formula, system, method, remark, "dopant or impurity segregation energy, bulk Cu substitutional site as zero (negative if trapped) [eV]"
Cl segregated at the Σ5 (310)[001] symmetric tilt grain boundary in fcc Cu, "X_Cu substitutional at the GB, distance to GB plane 1.1 Å, one X atom per 0.81 nm²", DFT (r2SCAN), this method missed its lab check, -1.25